First-principles data

Crystal  Symmetry  Case  Theory  Result
rhombohedral Bi2 O6 Sn1 Sr1  R3  -  MS1  computed widest gap in the density of states around EF 3.127 eV; computed E_gap (HOMO-LUMO) 3.127 eV
MgI2  P3m1  sheet, 4 layers  r²SCAN+D3(BJ)+SOC  cleavage energy 0.2 J m⁻²